* Sn2ZrHf3S4Se8 in Cm: HSE06+D3(BJ) (remark: doubtful: it includes the strain energy of another functional's geometry) E_mix (ref. Hf2SnS2Se4 and Zr2SnS2Se4, both P3m1) 0.998 meV atom⁻¹
* SnZrHfS2Se4 in Cm: N12 (remark: doubtful: it includes the strain energy of another functional's geometry) E_mix (ref. Hf2SnS2Se4 and Zr2SnS2Se4, both P3m1) 0.228 meV atom⁻¹